Li4Y3UTe8 [R-3m]
functional: r2SCAN+rVV10
4d orbital population per Y atom (occupied states): 1.8
6d orbital population per U atom (occupied states): 2.1
5f orbital population per U atom (occupied states): 3.2
mean energy of the filled uranium 5f states measured from the valence band edge: -0.14 eV
5s orbital population per Te atom (occupied states): 1.7
mean energy of the filled tellurium 5s states measured from the valence band edge: -11.37 eV

tetragonal Ca-La-Sn compound Ca2LaSn [P4/mmm, no. 123]
functional: r2SCAN
5d orbital population per La atom (occupied states): 2.7
occupied La 5d band center relative to the Fermi level: -1.45 eV
4f orbital population per La atom (occupied states): 0.1
occupied La 4f band center relative to the Fermi level: -1.01 eV
5s orbital population per Sn atom (occupied states): 1.6
occupied Sn 5s band center relative to the Fermi level: -7.21 eV

tetragonal Pd-Cu-Ag compound Pd5CuAg2 [I4/mmm, no. 139]
functional: r2SCAN
4d orbital population per Pd atom (occupied states): 9.4
occupied Pd 4d band center relative to the Fermi level: -2.14 eV
3d orbital population per Cu atom (occupied states): 9.8
occupied Cu 3d band center relative to the Fermi level: -1.78 eV
4d orbital population per Ag atom (occupied states): 9.8
occupied Ag 4d band center relative to the Fermi level: -4.21 eV

Li2MnPoO6 [Pnn2]
functional: r2SCAN
3d orbital population per Mn atom (occupied states): 4.8
mean energy of the filled manganese 3d states measured from the valence band edge: -2.90 eV
6p orbital population per Po atom (occupied states): 1.3
mean energy of the filled polonium 6p states measured from the valence band edge: -4.83 eV
2p orbital population per O atom (occupied states): 5.0
mean energy of the filled oxygen 2p states measured from the valence band edge: -2.29 eV

tetragonal Zr-Cu-In compound Zr5CuIn4 [P4/mmm, no. 123]
functional: r2SCAN
5p orbital population per In atom (occupied states): 2.3
occupied In 5p band center relative to the Fermi level: -2.82 eV

monoclinic C12H15N3O7S [P21, no. 4]
functional: r2SCAN+rVV10
2p orbital population per N atom (occupied states): 3.8
mean energy of the filled nitrogen 2p states measured from the valence band edge: -6.13 eV
3p orbital population per S atom (occupied states): 1.4
mean energy of the filled sulfur 3p states measured from the valence band edge: -7.54 eV

orthorhombic AuY4CSb [Cmcm, no. 63]
functional: r2SCAN
4d orbital population per Y atom (occupied states): 2.0
5d orbital population per Au atom (occupied states): 9.6
occupied Au 5d band center relative to the Fermi level: -4.68 eV
2p orbital population per C atom (occupied states): 3.4
occupied C 2p band center relative to the Fermi level: -2.22 eV
5s orbital population per Sb atom (occupied states): 1.5

monoclinic BaAsN [C2/m, no. 12]
functional: r2SCAN+rVV10
5p orbital population per Ba atom (occupied states): 6.0
occupied Ba 5p band center relative to the Fermi level: -13.87 eV
4s orbital population per As atom (occupied states): 1.8
occupied As 4s band center relative to the Fermi level: -10.59 eV
4p orbital population per As atom (occupied states): 4.0
occupied As 4p band center relative to the Fermi level: -2.63 eV

C15H16AgN3O3S [P-1]
functional: r2SCAN+rVV10
2p orbital population per N atom (occupied states): 3.6
mean energy of the filled nitrogen 2p states measured from the valence band edge: -5.67 eV
1s orbital population per H atom (occupied states): 0.6
mean energy of the filled hydrogen 1s states measured from the valence band edge: -6.27 eV
3p orbital population per S atom (occupied states): 3.8
mean energy of the filled sulfur 3p states measured from the valence band edge: -3.66 eV

trigonal barium zinc arsenide (BaZn2As2) [P-3m1, no. 164]
functional: r2SCAN
5p orbital population per Ba atom (occupied states): 6.0
mean energy of the filled barium 5p states measured from the valence band edge: -13.59 eV
3d orbital population per Zn atom (occupied states): 10
mean energy of the filled zinc 3d states measured from the valence band edge: -7.19 eV
4s orbital population per As atom (occupied states): 1.8
mean energy of the filled arsenic 4s states measured from the valence band edge: -10.64 eV

LaYPdPt [Amm2]
functional: r2SCAN
5d orbital population per La atom (occupied states): 2.2
occupied La 5d band center relative to the Fermi level: -2.54 eV
4f orbital population per La atom (occupied states): 0.2
occupied La 4f band center relative to the Fermi level: -2.44 eV
4d orbital population per Y atom (occupied states): 1.8
occupied Y 4d band center relative to the Fermi level: -2.41 eV

tetragonal Mg-Zr-In compound MgZrIn6 [P4/mmm, no. 123]
functional: r2SCAN
4d orbital population per Zr atom (occupied states): 3.2
occupied Zr 4d band center relative to the Fermi level: -1.76 eV
5s orbital population per In atom (occupied states): 1.2
occupied In 5s band center relative to the Fermi level: -5.39 eV
5p orbital population per In atom (occupied states): 2.1
occupied In 5p band center relative to the Fermi level: -3.49 eV